With QSGW, we obtain for trisodium borate [P-62m] a minimum direct band gap (QSGW) of 9.03 eV. Calculations on NpOsSi [Pnma] with r2SCAN yield a calculated band gap of 0.0 eV. Calculations on Ti6InPb [Fm-3m] with r2SCAN yield a calculated band gap of 0.0 eV. With r2SCAN, we obtain for iron(III) oxide [C2/m] a ρ_calc of 4.87 g/cm^3, an energy relative to competing phases of 36 meV/atom and a cohesive energy of 5.22 eV atom⁻¹. When Fe2O3 (R-3c) is measured, the cohesive energy is 2402 kJ/mol (atomisation enthalpy at 298 K, from tabulated formation and atomisation enthalpies, thermochemical cycle). When Fe2O3 (hematite, R-3c) is measured, the density is 5.2 g/cm³ (298 K). Calculations on Pa3Ni2 [R-3] with r2SCAN yield a formation energy per atom of -0.2 eV atom⁻¹. Calculations on CoMnTeO6 [P42nm] with r2SCAN+U yield a ρ_calc of 5.98 g/cm^3 and an energy relative to competing phases of -7 meV/atom. Calculations on MgPd4P2 [Cmmm] with HSE06 yield a calculated band gap of 0.0 eV. Calculations on Na2SiSe3 [C2/m] with r2SCAN yield a net spin moment of 0.0 μ_B/atom. Calculations on Rb2LaSbSe4 [Cm] with r2SCAN with spin-orbit coupling yield a VB-edge spin splitting Δv from r2SCAN of 15 meV, a conduction-band-edge spin splitting calculated with r²SCAN of 6 meV, a Rashba parameter at the conduction band minimum (r2SCAN) of 0.33 eV Å, a fraction of the CBM spin texture along a single axis (r2SCAN) of 53 % and an overall proportion of CBM spin polarization along one axis from r2SCAN of 53 %. With r2SCAN, we obtain for indium vanadate [Cmcm] a formation energy per atom of -2.3 eV atom⁻¹. With PBEsol+DMFT at 600 K, paramagnetic, we obtain for CsCr(CO3)2 [R-3] a largest equal-time local moment along one axis in DMFT of 3.09 μB, a maximum single-axis long-lived local moment of the paramagnetic phase from DMFT of 3.0 μB and a paramagnetic DFT+DMFT gap of 2.6 eV. With r2SCAN+rVV10, we obtain for Ba2Pt [R-3m] a formation energy per atom of -0.7 eV atom⁻¹. Calculations on CdAuI3 [R3] with PBE yield a ρ_calc of 3.40 g/cm^3, an energy relative to competing phases of 11 meV/atom and a cohesive energy of 1.94 eV atom⁻¹. Calculations on TlVBr3 [P63/mmc] with r2SCAN+U yield a maximum spin polarization of the current over all directions of 0.0 %, a largest altermagnetic splitting between spin-up and spin-down bands of 0.00 eV, a mean altermagnetic spin-splitting energy ⟨ΔE⟩ of 0.000 eV and a stabilization energy of the best altermagnetic state over the best non-altermagnetic state of -0.8 meV per magnetic atom. With r2SCAN, we obtain for CuMnO4 [Cmcm] a net spin moment of 0.0 μ_B/atom. Calculations on sodium manganese trichloride [Pnma] with r2SCAN yield a calculated band gap of 3.6 eV. With r2SCAN, we obtain for K8Cu2Mo3O16 [P1] a formation energy per atom of -1.9 eV atom⁻¹. Calculations on TlAgSe [P213] with r2SCAN+rVV10 yield a ρ_calc of 8.14 g/cm^3, an energy relative to competing phases of 63 meV/atom and a cohesive energy of 2.98 eV atom⁻¹. As measured, TlAgSe (TiNiSi type, Pnma) has a density of 8.93 g/cm³ (X-ray diffraction). With PBEsol, at 300 K with vibrations, we obtain for Sc4Pt7Ga6 [Im-3m] a finite-temperature volume V at 300 K (DFT-PBEsol, vibrations included) of 16.31 A^3/atom. Calculations on Sr3Mn2As2Te2 [R-3m] with r2SCAN yield a max. atomic moment of 4.15 μB, a volume magnetization μ0M of 0.00 T and an E(lowest non-FM order) − E(FM) of -243.4 meV per magnetic atom. With PBE+U, we obtain for manganese hexafluorosilicate [R-3] a formation energy per atom of -3.3 eV atom⁻¹. Calculations on Ca3Sc5N7 [R3m] with r2SCAN yield a ρ_calc of 3.63 g/cm^3, an energy relative to competing phases of 150 meV/atom and a cohesive energy of 5.61 eV atom⁻¹. Calculations on MoPt3 [Pmmm] with the RPA on formation and cohesion (on PBEsol's orbitals) yield a formation energy in the random phase approximation of -0.29 eV atom⁻¹. With PBE, we obtain for Ce2FeCo3 [R-3m] (nonmagnetic calculation) a shear modulus μ of 18 GPa and a tensile modulus of 52 GPa.